Simulation summary

According to r2SCAN meta-GGA, Ba7Ti2Ta4O21 [R-3m] has an electron band mass of 2.60 m0.